ScPdAgAu (I-4m2); r2SCAN meta-GGA; field gradient Vzz (Au): 2.86 ×10²¹ V/m²; field gradient's asymmetry (Au): 0.00